{"formula": "non-crystalline In–Ga–Zn oxide with [In]:[Ga]:[Zn] = 5:1:6", "case": "O atom (bonded to 1 In, 1 Ga and 2 Zn; 2.64 Å from the defect) at an O vacancy holding two H (charge +2; as one H on metal and a hydroxyl; the missing O was bonded to 1 In, 1 Ga and 1 Zn; nearest metals Zn at 1.7 Å, Ga at 2.0 Å, In at 2.8 Å, Zn at 3.3 Å and Zn at 3.3 Å)", "xc": "r²SCAN", "remark": "such values missed their lab check; a learned potential made the glass", "quadrupole coupling C_Q of ¹⁷O [MHz]": 3.34, "field-gradient asymmetry η": 0.72}
{"formula": "non-crystalline In–Ga–Zn oxide with [In]:[Ga]:[Zn] = 4:2:3", "case": "O atom (bonded to 4 In; 3.84 Å from the defect) at interstitial H (charge -1; as a hydroxyl; nearest metals Zn at 2.4 Å, In at 2.6 Å, In at 2.6 Å, In at 3.0 Å and In at 3.0 Å)", "xc": "HSE06 on r²SCAN geometries", "remark": "such values missed their lab check; a learned potential made the glass; it may ionize in a larger cell; metals trap two of the electrons, and in HSE06 such forms are almost never as stable as charge +1; includes a lasting rearrangement of the glass", "quadrupole coupling C_Q of ¹⁷O [MHz]": 2.66}
{"formula": "the gas-phase dissociative electron attachment e⁻ + GeH3Et → GeH2Et + H⁻", "xc": "ωB97M-V//ωB97X-D3(BJ)", "remark": "not checked against measurements", "thermochemical threshold energy at 0 K [eV]": 2.80}
{"formula": "the aqueous cleavage of the In-Sb bond of In(OH)2(H2O)-SbH2 (a cluster model of InSb) by water", "case": "3 further explicit waters, in pure water, hydrolysis", "xc": "r²SCAN-D4/SMD//B3LYP-D4", "remark": "this method missed its lab check; no saddle was found, so a constrained structure stands in for it; includes the metal's uptake of water; the metal may hold too few waters", "Gibbs energy of the second transition state relative to the separated reactants (In-Sb breaks, 25 °C) [kJ/mol]": 65.7}
{"formula": "3C-silicon carbide", "sg": "F-43m", "case": "Sr dopant on a C site, defects of charge +4, ignoring scattering from mobile carriers", "xc": "PBEsol (partly with r²SCAN force constants) + T-matrix and Boltzmann transport", "remark": "the same calculation in r2SCAN missed its lab check on dopants that give free carriers; the defect's scattering is probably a little low; from a small supercell, whose images affect the defect strongly; rough, as an atom is too loosely held to be harmonic", "threshold defect concentration (lowering the lattice thermal conductivity at 300 K by 10%) [cm⁻³]": 3.5e+18, "threshold defect concentration (lowering the lattice thermal conductivity at 300 K by 50%) [cm⁻³]": 4.3e+19}
{"formula": "the gas-phase dissociative ionization e⁻ + Mo(CF3)F5 → Mo(CF3)F4⁺ (rearranged) + F + 2 e⁻", "xc": "r²SCAN-D4//ωB97X-D3(BJ)", "remark": "not checked against measurements", "thermochemical threshold energy at 0 K [eV]": 13.32}
{"formula": "ordered In₀.₇₅Al₀.₂₅As", "sg": "P-43m", "case": "La dopant on an Al site, ordered alloy", "xc": "r²SCAN+rVV10", "distance from the La atom to its nearest neighbour, As (charge 0) [Å]": 2.88, "displacement of the La atom from the lattice site (charge 0) [Å]": 0.08}
{"formula": "low-cristobalite SiO₂(101) with 4.9 single silanol groups per square nanometre", "case": "reaction O-Ta(NMe2)4* + H2O → O-Ta(NMe2)3(OH)* + HNMe2 (co-reactant's ligand exchange; following O-H* + Ta(NMe2)5 → O-Ta(NMe2)4* + HNMe2; the grafted Ta is bonded to one O of the surface), 1.63 nm² slab cell", "xc": "r²SCAN+rVV10", "remark": "not checked against measurements", "adsorption energy before reaction (negative if bound) [eV]": -0.70, "reaction energy (from the separated reactants to the separated products) [eV]": -0.43, "reaction energy (from the separated reactants to the separated products, at the best site found) [eV]": -0.67, "reaction energy (from the separated reactants to the adsorbed products, before desorption) [eV]": -1.45, "desorption energy of the gaseous product [eV]": 1.02}
{"formula": "silver–osmium neutral-atom pair in isolation", "case": "lowest-energy spin-unrestricted solution found", "xc": "scalar-relativistic r²SCAN", "expectation value of S² (1.5 Å apart)": 3.76, "expectation value of S² (1.6 Å apart)": 3.76, "expectation value of S² (1.8 Å apart)": 3.80, "expectation value of S² (2 Å apart)": 3.79, "expectation value of S² (2.2 Å apart)": 3.80, "expectation value of S² (2.4 Å apart)": 3.81}
{"formula": "the product complex of the gas-phase abstraction WCl5 + CH3 → WCl4 + CH3Cl", "case": "triplet", "xc": "PW6B95-D3(BJ)//ωB97X-D3(BJ)", "remark": "not checked against measurements; strong spin-orbit coupling is left out", "enthalpy at 298 K relative to the separated reactants [kJ/mol]": -133.0}
{"formula": "carbon", "sg": "P6₃/mmc", "case": "graphite-type structure, (0001)[2-1-10] shear, all other stress components relaxed", "xc": "rev-vdW-DF2", "remark": "not checked against measurements; so low a stress is rough, and there may be a later peak", "engineering shear strain at the peak stress [%]": 8.8}
{"formula": "CH₄ oxidative addition at the (acac)Rh fragment to form (acac)RhH(CH₃) in the gas phase", "case": "acac: acetylacetonate", "xc": "transition-state theory with Eckart tunneling on PBE0-D3(BJ)//ωB97X-D3(BJ)", "remark": "the same calculation in ωB97M-V missed its lab check on rates; a ground state's spin is unsure; needs a change of spin, so may be far slower; overstated, as the saddle lies below the reactants; may be far slower at low pressure", "log10 of the rate constant in cm³ molecule⁻¹ s⁻¹ (100 °C, singlet path, high-pressure limit)": -10.5, "log10 of the rate constant in cm³ molecule⁻¹ s⁻¹ (200 °C, singlet path, high-pressure limit)": -11.1, "log10 of the rate constant in cm³ molecule⁻¹ s⁻¹ (300 °C, singlet path, high-pressure limit)": -11.5, "log10 of the rate constant in cm³ molecule⁻¹ s⁻¹ (400 °C, singlet path, high-pressure limit)": -11.7}
{"formula": "a single Cu adatom on two layers of pseudomorphic Mo on W(110)", "xc": "r²SCAN+rVV10", "remark": "the added element's arrangement is assumed", "distance to the nearest Mo atom (at the easiest hop's saddle) [Å]": 2.48, "height above the clean surface's outermost atom (at the easiest hop's saddle) [Å]": 2.01, "Bader charge (at the easiest hop's saddle) [e]": -0.24, "magnitude of its Hirshfeld spin moment (at the easiest hop's saddle) [μB]": 0.00}
{"formula": "the gas-phase ion-pair formation e⁻ + SiHBrI2 → SiHI2⁺ + Br⁻ + e⁻", "xc": "CCSD(T)//ωB97X-D3(BJ)", "remark": "not checked against measurements", "thermochemical threshold energy at 0 K [eV]": 7.79}
{"formula": "aqueous-phase reaction of SiH₂(NH₂)–NHSiH₃ (hydrogen-rich nitride or polysilazane cluster model) with HF plus H₃O⁺ that breaks the Si–N bond", "case": "explicit solvation by 3 extra waters, 1 molar etchant in preassociated form, associative channel, distinct from the lowest channel identified", "xc": "ωB97M-V/C-PCM//B3LYP-D4", "remark": "this method missed its lab check; rough, as a constrained structure stands in for a saddle; ωB97M-V's Si-N barriers are far below those from measured etch rates", "Gibbs energy barrier at 25 °C (largest rise from the reactants or any minimum reached first) [kJ/mol]": 20.9}
{"formula": "nickel monoaluminide", "sg": "Pm-3m", "case": "antiphase boundary on (110), 1/2[1-11] shift, relaxed sideways from the ideal position, strained 3% in tension perpendicular to the fault, work against the constant load included", "xc": "r²SCAN", "remark": "this method missed its lab check", "fault energy [mJ/m²]": 469}